Calculated properties

HfSiO4 (I41/amd), Al on Si's site next to interstitial H, charge +1, spin 1/2, about C1 symmetry, nucleus: H with 1 O at 0.98 Å and 1 Hf at 2.51 Å, part of the defect, 2.52 Å from the atom with the most spin by r2SCAN on HSE06 geometries -> isotropic ¹H HFCC a_iso 0.73 MHz, electron–nuclear dipolar coupling A_dip of ¹H (A∥ = A_iso + 2A_dip) 2.93 MHz, atomic spin population (Voronoi partitioning) 0.000 electrons